First-principles data

Q: What does r2SCAN give for Pd segregated at the Σ7 (21$\bar{3}$0)[0001] symmetric tilt grain boundary in hcp Ru (replacing Ru at the most open boundary site, coverage of one solute atom per 0.61 nm²) (remark: this method missed its lab check)?
A: The solute segregation energy, referenced to a substitutional site in bulk Ru (negative values favour segregation) is -0.82 eV.